First-principles data

We ran DFT-r2SCAN on O_C substitutional defect in the C core of a pure-edge Lomer dislocation in silicon carbide (SiC) in No. 216 (Burgers vector 1/2⟨110⟩, line along ⟨110⟩, glide plane (001), core structure: 5/7 ring, one defect per 12.3 Å of line) (remark: the crystal between the cell's cores is strongly sheared) and found that its distance between oxygen and its closest atom in the bulk, charge +2 is 2.00 angstrom and its Löwdin charge of O in the bulk, charge state +2 is -0.68 e.